DFT results

N12 predicts that RbICl (space group P-1) has an ε∞ (isotropic average) of 3.072 and a zero-frequency electronic refractive index (directional average) of 1.753.
GGA-PBEsol gives the lithium zinc gallium oxide LiZn2GaO4 (space group I-42m) an E_form of -1.8 eV atom⁻¹.
GGA-PBEsol gives NiCu2Pt (space group P4/mmm) an E_form of -0.1 eV atom⁻¹.
r²SCAN predicts that kesterite Cu2ZnGeTe4 has a V/N of 27 A^3/atom.
HSEsol predicts that RuRhP (space group F-43m) has a DOS within ~0.2 eV of EF of 0.620 states/eV per atom and a mean Fermi speed of 7.593 10⁵ m/s.
SOGGA predicts that intermetallic MnCo2Al3 (space group P4/mmm) has an E_form of -0.5 eV atom⁻¹.
rev-vdW-DF2 gives HfSnSe2Te2 (space group C2/m) (biaxial ε∥ = +2%, (100) plane) a wavenumber of the lowest-lying optical phonon at the Brillouin zone centre (negative if imaginary) of 30.40 1/cm.
GGA-PBEsol predicts that the magnesium gallium telluride MgGa2Te4 (space group I-4) (remark: without LO-TO splitting) has a top zone-centre optical mode of 255 1/cm.
HSE gives intermetallic Ba3Zn (space group P4/mmm) a DOS within ~0.4 eV of EF of 1.019 states/eV per atom and a Γ-point frequency of the computational cell's topmost phonon branch of 95.24 1/cm.
vdW-DF3-opt2 predicts that Si3C (space group Imm2) (-4.5% biaxial strain in the (001) plane, other dimensions held) has a DOS within ~0.2 eV of EF of 0.215 states/eV per atom, an E_strain of 50.25 meV/atom and an average in-plane stress (tensile positive) of -12.56 GPa.
MACE-MPA-0 (machine-learned potential) gives the yttrium tin sulfide Y2SnS4 (space group C2/m) an E_form of -1.6 eV atom⁻¹.
WC predicts that L12 FePd3 (space group Pm-3m) (5 GPa) has a DOS within ~0.2 eV of EF of 0.925 states/eV per atom, a mean Fermi speed of 2.963 10⁵ m/s, a degree of spin polarisation around EF of -49.16 % and a max. atomic spin moment ms of 3.300 μB. As measured, FePd3 (Cu3Au type, Pm-3m) at ambient pressure has an ordered moment of 2.72 μB (for Fe, ordered state).
r²SCAN+D3(BJ)-ATM gives the strontium tungsten oxide Sr3WO6 (space group C2/m) an ε∞ (isotropic average) of 3.922 and a zero-frequency electronic refractive index (directional average) of 1.980.
MACE-MPA-0 (machine-learned potential) predicts that intermetallic ZrAgSn (space group P63mc) has a wavenumber of the lowest-lying optical phonon at the Brillouin zone centre (negative if imaginary) of 80.11 1/cm.
DFT-LDA predicts that Cs4Pt2S2TeSe (space group Cm) has an E_form of -1.0 eV atom⁻¹.
DSH predicts that the lithium silver gallium oxide LiAg2Ga3O6 (space group C2/m) has a calculated minimum direct band gap of 3.428 eV.
r²SCAN gives Er2SbSe (space group R-3m) a net magnetization of 1.3 μB/atom.
DFT-LDA predicts that MnRu (space group Pmma) has a DOS within ~0.4 eV of EF of 1.096 states/eV per atom.
HSE gives Y2Fe4Si3Ge (space group Amm2) (biaxial ε∥ = +1.2%, (001) plane) a calculated VBM–CBM gap of 0.0 eV.
HSE predicts that the lead cadmium sulfide Pb2CdS3 (space group Immm) (+4.5% biaxial strain in (001), no Poisson relaxation) (remark: without LO-TO splitting) has a top zone-centre optical mode of 213 1/cm.
r²SCAN+D3(BJ)-ATM gives the copper antimonide Cu2Sb (space group Fm-3m) (using the Rh2Sb cell parameters) a DOS within ~0.2 eV of EF of 0.353 states/eV per atom and a mean Fermi speed of 9.540 10⁵ m/s.
DFT-LDA predicts that CsKH2I4 (space group I422) (0.5 GPa) has a calculated minimum direct band gap of 3.829 eV.
r²SCAN-L predicts that PtIrSi (space group P4/nmm) has an E_form of -0.4 eV atom⁻¹.
WC gives the potassium scandium oxide KScO2 (space group P63/mmc) (using the RbScO2 cell parameters) a calculated minimum direct band gap of 4.030 eV.